At the PET-OMat-S+D3(BJ) (machine-learned potential) level, Cu3Se2TaTe2 (space group Cmm2) shows a mixing energy relative to Cu3TaTe4 and Cu3TaSe4 in the P-43m structure of -0.470 meV/atom.